First-principles data

hydroxylated α-cristobalite SiO$_{2}$(101) (single silanols, 4.9 OH/nm²), band of the torsion of OH bonded to Si (mixed with the torsion of OH bonded to B; one mode per cell) at the reacting site before the step B-O-H* + HfCl4 → B-O-HfCl3* + HCl (earlier: BCl3 binds at O-H and loses Cl as HCl, then H2O replaces the grafted group's Cl with OH, releasing HCl (twice)), 1.6 nm² cell / rev-vdW-DF2 (remark: such values missed their lab check in r2SCAN+rVV10) / harmonic normal-mode frequency: 544 cm-1